First-principles data

bare, unpassivated (110) RuAl, C atom (in C8H10O2Ru; bonded to 3 H and C; one of 2 alike) of reacted tricarbonyl(2,3-dimethylbutadiene)ruthenium (split into C8H10O2Ru (on Al and Ru) and CO (on Ru)), coverage 1.00 per nm²
functional: r2SCAN ΔSCF on r2SCAN+rVV10 geometries
remark: not checked against measurements; other products may be lower
initial-state part of the C 1s shift (relative to C bonded to 3 H and C in gaseous Ru(dmbd)(CO)3, after adding the adsorbate-free surface's work function): -0.03 eV

bare, unpassivated (100) TiN, C atom (bonded to 3 H and Al) of intact adsorbed AlMe3, coverage 0.86 per nm²
functional: r2SCAN ΔSCF on r2SCAN+rVV10 geometries
remark: not checked against measurements
initial-state part of the C 1s shift (relative to C bonded to 3 H and Al in gaseous AlMe3, after adding the adsorbate-free surface's work function): -0.33 eV

bare NiSi(010), in the setting Pnma, whose b is the shortest axis, C atom (in C8H13Pt; bonded to 3 C and Pt) of reacted Pt(MeCp)Me3 (split into C8H13Pt (on Si) and CH3 (on Si)), coverage 0.89 per nm²
functional: r2SCAN ΔSCF on r2SCAN+rVV10 geometries
remark: not checked against measurements; the thin slab distorts; the surface is metastable, as it has a lower form; other products may be lower
initial-state part of the C 1s shift (relative to C bonded to 3 C and Pt in gaseous Pt(MeCp)Me3, after adding the adsorbate-free surface's work function): 1.09 eV

Si0.5Ge0.5(100)-(2×1), with one H on each dimer atom, C atom (in CO; bonded to O, and to Si and Ge of the surface) of reacted CO (inserted into a surface Ge-Si bond), coverage 0.82 per nm²
functional: r2SCAN ΔSCF on r2SCAN+rVV10 geometries
remark: not checked against measurements; one random arrangement of the alloy; other products may be lower
initial-state contribution to the C 1s core-level shift relative to C bonded to O in gas-phase CO: -0.38 eV